SnAlTaTi5O (#31) was studied in PBEsol, where its net magnetic moment equals 0.00 μB per atom. Sn5AlCd5GdSb3As9 (#1) was studied in HSEsol (remark: the magnetic order is undecided), where its net magnetic moment equals 0.29 μB per atom. TiScN (#216) was studied in r2SCAN, where its net magnetic moment equals 0.00 μB per atom. Cd2Mg6S7Cl2 (#71) was studied in r2SCAN+rVV10, where its net magnetic moment equals 0.00 μB per atom. Within r2SCAN, Ti21N23 (#123) is found to have a net magnetic moment of 0.00 μB per atom. Th2CH2 (#164) was studied in PBEsol, where its net magnetic moment equals 0.00 μB per atom. Within HSEsol, TlAg13In7Ga7O28 (P3) is found to have a net magnetic moment of 0.00 μB per atom. Within r2SCAN+U, Co6YNaF16 (#97) is found to have a net magnetic moment of 0.25 μB per atom. Within r2SCAN+rVV10, Zr9Cs4N12 (#164) (remark: the magnetic order is undecided) is found to have a net magnetic moment of 0.01 μB per atom. CaCdHf2O6 (R3) was studied in r2SCAN, where its net magnetic moment equals 0.00 μB per atom. Within r2SCAN, IrZr (#51) is found to have a net magnetic moment of 0.00 μB per atom. Within r2SCAN+rVV10, Cs2AuH2 (Cmce) is found to have a net magnetic moment of 0.00 μB per atom. PtGaSi (R-3m) was studied in r2SCAN, where its net magnetic moment equals 0.00 μB per atom. Ta7Sn3O20 (#15) was studied in PBEsol, where its net magnetic moment equals 0.00 μB per atom. V3Mn3O8 (#13) was studied in r2SCAN, where its net magnetic moment equals 0.00 μB per atom. Within r2SCAN+rVV10, thallium tetrachlorozincate (Tl2ZnCl4) (#62) is found to have a net magnetic moment of 0.00 μB per atom.